Computed values

monoclinic K2Tl3InBr6 (#5) by rev-vdW-DF2 (remark: doubtful: it includes the strain energy of another functional's geometry) => mixing energy relative to KTl2Br3 and KIn2Br3 in the Immm structure 0.049 meV/atom